Hg<sub>2</sub>NpO<sub>4</sub> (P-1, triclinic) (calculated at 300 K) was studied in r2SCAN+rVV10, where its 50% thermal conductivity accumulation frequency at 100 nm grain size equals 60 cm^-1 and its 90% thermal conductivity accumulation frequency at 100 nm grain size equals 349 cm^-1.
SrCaZnAs<sub>2</sub> (Cmc2<sub>1</sub>, orthorhombic) (calculated at 600 K) was studied in r2SCAN+rVV10, where its 50% thermal conductivity accumulation frequency at 100 nm grain size equals 56 cm^-1 and its 90% thermal conductivity accumulation frequency at 100 nm grain size equals 145 cm^-1.
BaMn<sub>2</sub>P<sub>2</sub> (I4/mmm, tetragonal) (calculated at 300 K) was studied in r2SCAN, where its 50% thermal conductivity accumulation frequency at 100 nm grain size equals 79 cm^-1 and its 90% thermal conductivity accumulation frequency at 100 nm grain size equals 172 cm^-1.
Within r2SCAN+U, PdVF6 (P-1) (at 600 K) is found to have a 50% thermal conductivity accumulation frequency at 100 nm grain size of 55 cm^-1 and a 90% thermal conductivity accumulation frequency at 100 nm grain size of 162 cm^-1.